CrCoPt6 (space group P4mm)
functional: GGA-PBEsol
volume: 14 Å³/atom